Q: What does GAM give for a (0001)-oriented Ti2VMo2 surface (R-3m) (film 13.5 angstroms in thickness) (remark: doubtful: it includes the strain energy of another functional's geometry)?
A: The surface energy is 2.97 J/m².

Q: What does PBEsol give for a (11-20)-oriented B2PSb surface (R3m) (film 8.6 angstroms in thickness)?
A: The surface energy is 1.30 J/m².

Q: What does HISS give for a (11-20)-oriented Ni2Ag2In5Bi surface (P3m1) (film 6.8 angstroms in thickness) (remark: doubtful: it includes the strain energy of another functional's geometry)?
A: The surface energy is 0.57 J/m².

Q: What does AM05 give for a (010)-oriented Ti2WCu4Al surface (P21/m) (film 6.7 angstroms in thickness) (remark: doubtful: it includes the strain energy of another functional's geometry)?
A: The surface energy is 2.34 J/m².

Task: estimate the SevenNet-l3i5 (machine-learned potential) result for a (110)-oriented RhPdZnGa surface (P4mm) (film 6.4 angstroms in thickness).
Answer: surface energy 1.17 J/m²

Q: What does SevenNet-0 (machine-learned potential) give for a (11-20)-oriented ScAgSn surface (P-6m2) (film 4.7 angstroms in thickness)?
A: The surface energy is 0.91 J/m².

Task: estimate the PBEsol result for a (0001)-oriented CoNi3Cu2 surface (P-3m1) (film 6.1 angstroms in thickness).
Answer: surface energy 2.46 J/m²

Q: What does r²SCAN+rVV10 give for a (001)-oriented Mn3P surface (Cmcm) (film 8.6 angstroms in thickness) (remark: not the ground state; doubtful: it includes the strain energy of another functional's geometry)?
A: The surface energy is 1.52 J/m².

Q: What does PBEsol give for the (110) surface of CrRh4 (I4/m) (12.6 Å film)?
A: The surface energy is 3.05 J/m².

Q: What does r²SCAN give for the (110) surface of LaYAgAl (P4mm) (10.1 Å film)?
A: The surface energy is 1.00 J/m².

Task: estimate the SevenNet-l3i5 (machine-learned potential) result for a (100)-oriented ordered Mg0.2Cd0.8O surface (I-4) (film 15.7 angstroms in thickness).
Answer: surface energy 1.35 J/m²

Q: What does SevenNet-0 (machine-learned potential) give for a (100)-oriented CaNiGe surface (P4/nmm) (film 10.3 angstroms in thickness)?
A: The surface energy is 0.73 J/m².

Q: What does r²SCAN+rVV10 give for a (010)-oriented Ni3Sn2Sb2 surface (Cm) (film 6.0 angstroms in thickness)?
A: The surface energy is 1.19 J/m².

Task: estimate the HSE06 result for the (100) surface of BaIr2GaSn (P4/nmm) (4.4 Å film) (remark: doubtful: it includes the strain energy of another functional's geometry).
Answer: surface energy 0.77 J/m²

Q: What does PBEsol give for a (100)-oriented YPtZnAl2 surface (I4mm) (film 10.2 angstroms in thickness)?
A: The surface energy is 1.55 J/m².

Q: What does SOGGA give for a (100)-oriented In2AlN2As surface (Imm2) (film 3.7 angstroms in thickness) (remark: doubtful: it includes the strain energy of another functional's geometry)?
A: The surface energy is 0.69 J/m².